compound  system  functional  remark  binding energy (positive if bound) relative to interstitial H 2.3 Å into the amorphous SiO2 (Fermi level at the CBM of Si) [eV]
a Si dangling bond (backed by three O) with added H near the interface of SiO2 on Si(001)  3.1 Å into the amorphous SiO2 from interface 1  r2SCAN  one site in one model; a lower structure may be missing; the defect moves or rebonds away from this site; the same calculation in HSE06 missed its lab check  3.09